Simulation summary

At the r²SCAN-D4//PBE0-D3(BJ) level, the gas-phase reaction Sr(NEtMe)2 → Sr(NHMe)(NEtMe) + C2H4 (remark: not checked against measurements) shows a reaction enthalpy change, ΔH_rxn (298 K) of 94.0 kJ mol⁻¹.
According to ωB97M-V//ωB97X-D3(BJ), the gas-phase dissociation Mo(PMe3)2⁻ → Mo(PMe3)⁻ + PMe3 (remark: not checked against measurements; a ground state's spin is unsure; more diffuse functions might bind the anion more; the ion is at best metastable) has a dissociation energy at 0 K of 0.51 eV.
According to ωB97X-D3(BJ), the transition state of the gas-phase ligand exchange SiBr4 + Al(CH3)2Cl → SiBr3Cl + Al(CH3)2Br (singlet path) has a r(Al–Br) for the bond being formed of 2.44 Å and a Mayer bond index for the forming Al-Br bond of 0.62.
According to optB88-vdW//r²SCAN+rVV10, the reaction Si2Cl6 → Si(SiCl3)Cl2* + Cl* at a full inhibitor layer of (dimethylamino)trimethylsilane (bound by SiMe3(NMe2) → SiC5H14N* + ½ H2; 2.0 per nm²) on clean tungsten (110) surface (cell footprint 1.48 nm²) (remark: not checked against measurements; other bonds change too; the inhibitors move aside, over an unknown barrier) has an adsorbed-product state energy with respect to the isolated reactants of -3.31 eV.
At the harmonic transition-state theory on r²SCAN+rVV10//rev-vdW-DF2 level, *C₂H₅ → *CH₃ + *CH₂ on the Si-terminated (111) facet of NiSi₂ (remark: the same calculation in rev-vdW-DF2 missed its lab check on barriers) shows a log10 of the rate constant of the forward reaction in s⁻¹ at 200 °C of -15.7, a log10 of the rate constant of the forward reaction in s⁻¹ at 300 °C of -10.7, a log10 of the rate constant of the forward reaction in s⁻¹ at 400 °C of -7.1 and a log10 kb (s⁻¹ per site, unit coverages) at 300 °C of -7.6.
At the optB88-vdW//r²SCAN+rVV10 level, the reaction MoOF4 → MoOF3* + F* on bare Ru(0001) (1.01 nm² cell) (remark: r2SCAN+rVV10 missed its lab check on barriers; a higher saddle may lie on the way) shows a transition-state energy relative to the separated reactants of -1.74 eV.
At the r²SCAN ΔSCF on r²SCAN+rVV10 geometries level, a Si atom (bonded to 3 H and Cl, and to O of the surface) of intact adsorbed SiH3Cl on a-Al₂O₃ functionalized with OH at 7.2 groups/nm² (0.90 nm⁻² coverage) (remark: not checked against measurements; one small patch, and a learned potential made the glass; the surface is metastable, as it has a lower form; a bond of the surface opens) shows a Si 2p3/2 CLS (reference: Si bonded to 3 H and Cl in SiH₃Cl gas) of -1.53 eV, an initial-state part of the Si 2p3/2 shift (relative to Si bonded to 3 H and Cl in gaseous SiH3Cl) of -0.40 eV and a final-state (screening) part of the Si 2p3/2 shift (relative to Si bonded to 3 H and Cl in gaseous SiH3Cl) of -1.13 eV.
At the rev-vdW-DF2//r²SCAN+rVV10 level, the reaction 1/2 N2(g) → N(surface) on Al(110) + 4.4 N/nm² (adsorbed on the bare surface) (simulation cell with a 0.90 nm² cross-section parallel to the surface) (remark: r2SCAN+rVV10 missed its lab check; a rebuilt layer, which a real surface needn't reach) shows an average reaction energy from zero to this coverage of -1.62 eV and a mean reaction energy between 2.2 nm⁻² and this coverage of -1.75 eV.
According to rev-vdW-DF2, the reaction Rh(CH2CHCCH2)* → Rh* + CH2CHCCH2* on Rh(111) (remark: this method puts whole depositions too far uphill) has a reaction energy with each species adsorbed separately of 0.23 eV.
According to HSE06 on r²SCAN geometries, an O atom (neighbours Ga at 1.93 Å (which has 4 O), Zn at 1.97 Å (4 O), Zn at 2.01 Å (4 O), In at 2.33 Å (4 O); 3.27 Å from the defect) at an O vacancy holding one H (charge 0; as H on metal; the missing O was bonded to 1 In, 1 Ga and 1 Zn; nearest metals Ga at 1.9 Å, Zn at 2.3 Å, In at 2.3 Å, Zn at 2.7 Å and In at 3.2 Å) in low-density a-InGaZnO₄ model with ρ = 5.24 g·cm⁻³ (remark: not checked against measurements; a learned potential made the glass; it may ionize in a larger cell; this form is never the stable one in HSE06) has a ¹⁷O a_iso of -121 MHz, a principal ¹⁷O HFCC (smallest in magnitude) of -107 MHz, a ¹⁷O hyperfine coupling Ayy (intermediate-magnitude principal value) of -108 MHz and a ¹⁷O hyperfine coupling Azz (largest-magnitude principal value) of -147 MHz.
At the LDA level, polar orthorhombic (Pca21) Hf₀.₅Zr₀.₅O₂ with Y on 3.12% of the cation sites and H on 1.56% of the anion sites (fully relaxed Zr₁₆Hf₁₅YO₆₃H supercell, one special quasi-random structure) (remark: not checked against measurements) shows a cell parameter a of 5.200 Å, a cell parameter b of 5.005 Å and a c-axis length of 5.025 Å.
At the r2SCAN level, an O atom (bonded to 3 Zn; 2.62 Å from the defect) at an O vacancy holding one H (charge +1; as H on metal; the missing O was bonded to 2 In and 2 Zn; nearest metals Zn at 2.0 Å, In at 2.2 Å, Zn at 2.2 Å, In at 2.3 Å and Ga at 3.7 Å) in amorphous In-Ga-Zn-O (In:Ga:Zn = 5:1:6) (remark: not checked against measurements; a learned potential made the glass; without the cell's charged background, about 0.2 eV higher per unit of positive charge; with the core hole its sign may differ) shows an O 1s XPS binding energy shift (initial-state approximation) referenced to the mean of all O sites in the defect-free film of -0.54 eV and an initial-state contribution to the O 1s binding energy shift, referenced to the same atom with no defect present of 0.17 eV.
At the r2SCAN level, an O atom (bonded to 1 In and 3 Zn; 3.54 Å from the defect) at an O vacancy (charge +2; the missing O was bonded to 1 In, 1 Ga and 2 Zn; nearest metals Zn at 2.4 Å, In at 2.4 Å, Zn at 2.6 Å, Ga at 2.8 Å and Ga at 3.6 Å) in amorphous In-Ga-Zn-O (In:Ga:Zn = 1:1:2) (remark: not checked against measurements; a learned potential made the glass; includes a lasting rearrangement of the glass; without the cell's charged background, about 0.2 eV higher per unit of positive charge; with the core hole its sign may differ) shows an O 1s XPS binding energy shift (initial-state approximation) referenced to the mean of all O sites in the defect-free film of 0.55 eV and an initial-state contribution to the O 1s binding energy shift, referenced to the same atom with no defect present of 0.17 eV.
At the RPBE//r²SCAN+rVV10 level, the (111) surface of cubic bixbyite In₂O₃, initially clean, after substitution of 2 Cl for each of 6.8 O atoms per nm² (simulation cell with a 1.78 nm² cross-section parallel to the surface) (remark: a rebuilt layer, which a real surface needn't reach) shows a ΔV_vac relative to the unmodified surface, referenced to the bulk-like potential in the slab interior of 1.31 eV.
At the rev-vdW-DF2//r²SCAN+rVV10 level, the reaction Y(hfac)3* + 3 H* (on O) → Y vacancy holding 3 H + Y(hfac)3(g) at a top Y atom (originally bonded to 5 O) on clean (111) surface of bixbyite Y₂O₃ (simulation cell with a 1.94 nm² cross-section parallel to the surface) (remark: not checked against measurements; a state may be metastable) shows an etch product desorption energy of 5.44 eV.
At the rev-vdW-DF2 level, Se-substitutional Sb in freestanding ML 2H-MoSe₂ (remark: a lower bound, as the guest's own compounds aren't counted; not checked against measurements) shows a ΔHf(q = 0), Mo-rich, Sb referenced to its elemental solid of 1.09 eV and a ΔHf(q = 0), Se-rich, Sb referenced to its elemental solid of 2.01 eV.